| formula | symmetry | system | theory | ionisation energy [eV] |
|---|---|---|---|---|
| ZnPbF6 | R-3, no. 148 | (11-20)-oriented surface, 13.1 Å film | r²SCAN | 9.54 |